We ran harmonic transition-state theory on rev-vdW-DF2 on the loss of one H atom from adsorbed Mo(OH) to the Mo(110) surface, leaving MoO* and H* (remark: this method missed its lab check on barriers) and found that its log10(k1/s⁻¹), forward step, T = 200 °C is 7.4, its log10(k1/s⁻¹), forward step, T = 300 °C is 8.4, its log10(k1/s⁻¹), forward step, T = 400 °C is 9.1 and its log10 of the reverse rate coefficient in s⁻¹ per surface site at 300 °C, for unit coverages of the reacting species is -1.1.
When the reaction Ta(NMe2)5 → Ta(NMe2)4* + NMe2* (Ta(NMe2)5 = pentakis(dimethylamido)tantalum) on bare W(110) slab (lateral cell area: 1.13 nm²) is calculated with rev-vdW-DF2//r2SCAN+rVV10 (remark: not checked against measurements), the reaction energy with the products still adsorbed and the surface annealed, referenced to the separated reactants is -3.70 eV.
We ran DD-r2SCAN on Mo on Hf's site in monoclinic HfO2 [P21/c] (net spin 2 μB at charge -2 and 1 μB at charge -3) (remark: one charge is never the lowest (negative U)) and found that its offset ΔQ of the potential energy curve minima for charge states -2 and -3 is 4.89 amu^½ Å and its largest shift in atomic position between the relaxed -2 and -3 charge states is 0.40 angstrom.
When the gas-phase dissociative electron attachment e⁻ + CoFCl2 → CoCl2⁻ + F is calculated with r2SCAN-D4//ωB97X-D3(BJ) (remark: not checked against measurements), the thermochemical threshold Eth(0 K) is 0.96 eV.